Computed values

At the DFT-r2SCAN level, Zr6N7 in R-3, no. 148 shows a width of the photon-energy range with indefinite permittivity of 0.00 eV, a metric chroma (C*) of 38, a CIELAB L* of 51, a redness (a*) of 36, a b* of -12 and a smallest principal plasma frequency ħω_p of 4.51 eV. At the DFT-HSE06 level, TaAs4O8F in P4mm, no. 99 shows an electronic dielectric constant of 3.13 and a frequency of the softest optical mode at the Brillouin-zone center of 11 cm⁻¹.